First-principles data

H-terminated Ge(001)-(2×1), reaction AsH3(g) + H* → AsH2* + H2(g) (exchange with a surface group; the two bonds swap partners) at a surface Sn atom next to Ge, 2.56 nm² cell / r2SCAN+rVV10 (remark: not checked against measurements) / activation barrier (from the adsorbed state): 1.45 eV / transition-state energy (relative to the separated reactants): 1.26 eV / reverse barrier (from the adsorbed products): 1.97 eV / overall barrier (largest rise from any state to a later one, desorption included): 1.45 eV